Simulation summary

1. zinc-blende SiGe: PET-MAD-S 1.6 (machine-learned potential) energy of mixing from Si and Ge in the Fd-3m structure 9.045 meV/atom
2. SiGe7 [P-43m]: PET-MAD-S 1.6 (machine-learned potential) energy of mixing from Si and Ge in the Fd-3m structure 1.223 meV/atom
3. Si5Ge3 [P-43m]: PBE energy of mixing from Si and Ge in the Fd-3m structure 21.30 meV/atom
4. Si3Ge5 [P-43m]: rSCAN (remark: doubtful: it includes the strain energy of another functional's geometry) energy of mixing from Si and Ge in the Fd-3m structure 19.11 meV/atom
5. SiGe3 [P-4m2]: rSCAN (remark: doubtful: it includes the strain energy of another functional's geometry) energy of mixing from Si and Ge in the Fd-3m structure 13.85 meV/atom